DFT results

Formula, Symmetry, System, Theory, Average volume per atom [A^3/atom]
rock-salt MgSe, Fm-3m, at 3 GPa, DFT-r2SCAN, 19.6
monoclinic Sn2Mn2S3Te, Pm, -, DFT-r2SCAN, 26.6